Computed values

When Mo3 S5 Ta1 Te3 (Pm, #6) ([100] axis strained uniaxially by +0.8%) is calculated with PBE+D3(BJ), the electronic DOS in a window of about ±0.4 eV centered on the Fermi energy is 0.301 states/eV per atom, the energy relative to the unstrained structure is 0.476 meV per atom and the axial stress under uniaxial loading (tensile positive) is 1.154 GPa.